Simulation summary

Calculations on orthorhombic Ta2NbSi6 in C222 with r²SCAN yield a lattice constant a of 4.784 Å, a lattice constant b of 8.287 Å, a lattice constant c of 6.563 Å, a density of 7.956 g/cm³ and a mean distance to the nearest neighbour of 2.569 Å.